Simulation summary

LiIO2F2 (Cmcm, orthorhombic) / HSE06 hybrid DFT / calculated minimum vertical gap between the valence and conduction bands 5.97 eV / calculated band gap with SOC 5.70 eV / calculated smallest direct gap including spin–orbit coupling (SOC) 5.89 eV
K3USn2S6 (C2/m) / HSE06 hybrid DFT / calculated minimum vertical gap between the valence and conduction bands 1.68 eV
3R-Lu2CCl2 / HSE06 hybrid DFT / calculated minimum vertical gap between the valence and conduction bands 1.85 eV / calculated band gap with SOC 1.68 eV
ZnF2·4H2O (Pca2_1, orthorhombic) / HSE06 hybrid DFT / calculated minimum vertical gap between the valence and conduction bands 7.17 eV / calculated band gap with SOC 7.12 eV
Cs2KRhF6 (Fm-3m, cubic) / HSE06 hybrid DFT / calculated minimum vertical gap between the valence and conduction bands 4.64 eV / calculated band gap with SOC 4.53 eV / calculated smallest direct gap including spin–orbit coupling (SOC) 4.53 eV
ZnVP2O7 (P-1, triclinic) / r²SCAN+U / calculated minimum vertical gap between the valence and conduction bands 1.63 eV
Lu3PO3 (C2/m, monoclinic) / HSE06 hybrid DFT / calculated minimum vertical gap between the valence and conduction bands 2.31 eV / calculated band gap with SOC 1.93 eV
CsRb2CoCl5 (I4/mcm, tetragonal) / HSE06 hybrid DFT / calculated minimum vertical gap between the valence and conduction bands 4.67 eV
Ac2TiP2N6 (R-3m, rhombohedral) / HSE06 hybrid DFT / calculated minimum vertical gap between the valence and conduction bands 2.30 eV / calculated band gap with SOC 2.11 eV / calculated smallest direct gap including spin–orbit coupling (SOC) 2.30 eV
K3Sc2NpTe6 (C2/m, monoclinic) / HSE06 hybrid DFT / calculated minimum vertical gap between the valence and conduction bands 1.60 eV
Pa2SeCl8 (C2/m) / HSE06 hybrid DFT / calculated minimum vertical gap between the valence and conduction bands 2.71 eV / calculated band gap with SOC 2.39 eV / calculated smallest direct gap including spin–orbit coupling (SOC) 2.43 eV
Gd2MnSbO7 (Imma, orthorhombic) / HSE06 hybrid DFT / calculated minimum vertical gap between the valence and conduction bands 1.69 eV / calculated band gap with SOC 1.69 eV
GaSiSe3 (C2/m, monoclinic) / HSE06 hybrid DFT / calculated minimum vertical gap between the valence and conduction bands 2.38 eV / calculated band gap with SOC 2.07 eV
TlCeCoF6 (P-31c, trigonal) / HSE06 hybrid DFT / calculated minimum vertical gap between the valence and conduction bands 4.41 eV
Mg2InTaO6 (R3, rhombohedral) / HSE06 hybrid DFT / calculated minimum vertical gap between the valence and conduction bands 5.64 eV / calculated band gap with SOC 5.49 eV / calculated smallest direct gap including spin–orbit coupling (SOC) 5.63 eV
Fr4USe4 (I-42m, tetragonal) / r²SCAN+rVV10 / calculated minimum vertical gap between the valence and conduction bands 0.96 eV / calculated band gap with SOC 0.80 eV
Li2Pt(OH)6 (lithium hexahydroxyplatinate) (P2_1/c, monoclinic) / HSE06 hybrid DFT / calculated minimum vertical gap between the valence and conduction bands 4.59 eV / calculated band gap with SOC 4.54 eV / calculated smallest direct gap including spin–orbit coupling (SOC) 4.54 eV
Na2GePoO6 (P-31c, trigonal) / HSE06 hybrid DFT / calculated minimum vertical gap between the valence and conduction bands 2.96 eV / calculated band gap with SOC 2.95 eV / calculated smallest direct gap including spin–orbit coupling (SOC) 2.99 eV
SrInAlS4 (Cmcm) / HSE06 hybrid DFT / calculated minimum vertical gap between the valence and conduction bands 2.59 eV / calculated band gap with SOC 2.59 eV
C6H20CuMnO16 (P-1, triclinic) / HSE06 hybrid DFT / calculated minimum vertical gap between the valence and conduction bands 3.73 eV
Ba2VS3F2 (Pnma, orthorhombic) / r2SCAN meta-GGA / calculated minimum vertical gap between the valence and conduction bands 0.76 eV
BaPo (barium polonide) (Fm-3m, cubic) / HSE06 hybrid DFT / calculated minimum vertical gap between the valence and conduction bands 2.54 eV / calculated band gap with SOC 1.26 eV / calculated smallest direct gap including spin–orbit coupling (SOC) 1.80 eV
LiSr2CeSe4 (P2/m, monoclinic) / HSE06 hybrid DFT / calculated minimum vertical gap between the valence and conduction bands 2.24 eV
Mg3ZnO4 (Pm-3m, cubic) / HSE06 hybrid DFT / calculated minimum vertical gap between the valence and conduction bands 5.29 eV / calculated band gap with SOC 4.21 eV
CuPuH2Cl8 (P-1, triclinic) / HSE06 hybrid DFT / calculated minimum vertical gap between the valence and conduction bands 2.78 eV
Tl2Cu2PaS4 (C2/m, monoclinic) / HSE06 hybrid DFT / calculated minimum vertical gap between the valence and conduction bands 1.19 eV
NiAl2O4 (nickel(II) aluminate) (P4_122, tetragonal) / HSE06 hybrid DFT / calculated minimum vertical gap between the valence and conduction bands 5.61 eV
C19H24Cl2N2O9 (P1, triclinic) / r²SCAN+rVV10 / calculated minimum vertical gap between the valence and conduction bands 3.13 eV
Ba2Ta2O7 (C2/m, monoclinic) / HSE06 hybrid DFT / calculated minimum vertical gap between the valence and conduction bands 5.73 eV / calculated band gap with SOC 5.69 eV / calculated smallest direct gap including spin–orbit coupling (SOC) 5.72 eV
Ni2Mn3Ti(PO4)6 (P1, triclinic) / HSE06 hybrid DFT / calculated minimum vertical gap between the valence and conduction bands 2.21 eV
RbCr2RhO8 (C2/m, monoclinic) / HSE06 hybrid DFT / calculated minimum vertical gap between the valence and conduction bands 2.35 eV / calculated band gap with SOC 2.13 eV
KCaCdBr5 (C2/c, monoclinic) / HSE06 hybrid DFT / calculated minimum vertical gap between the valence and conduction bands 4.56 eV / calculated band gap with SOC 4.44 eV / calculated smallest direct gap including spin–orbit coupling (SOC) 4.44 eV